Simulation summary

Within r2SCAN+rVV10, K2Na2HgAs2 (space group R-3m) is found to have an electron effective mass of 0.27 electron masses.
V₅O₁₂ (space group No. 1) was studied in r2SCAN+U, where its electron effective mass equals 4.20 electron masses.
Within r2SCAN+U, NiTiTeO₆ (space group No. 163) is found to have an electron effective mass of 1.30 electron masses.
Na₂AgCrBr₆ (space group No. 146) was studied in r2SCAN+U+rVV10, where its electron effective mass equals 1.50 electron masses.
Within r²SCAN, CaTaBO₅ (space group No. 15) is found to have an electron effective mass of 1.30 electron masses.
SrCaBr4 (space group P2/m) was studied in r2SCAN+rVV10, where its electron effective mass equals 0.67 electron masses.
MgGaVO4 (space group P41) was studied in r2SCAN+U, where its electron effective mass equals 36.00 electron masses.
Within r2SCAN+rVV10, Ca6AsP2Br3 (space group C2/m) is found to have an electron effective mass of 0.47 electron masses.